formula	symmetry	method	remark	ΔH$_{mix}$ relative to Ga$_{2}$S$_{3}$ (I41md) and Ga$_{2}$Te$_{3}$ (I41md) [meV per atom]
Ga$_{2}$TeS$_{2}$	#109	HSE06	doubtful: it includes the strain energy of another functional's geometry	-26.12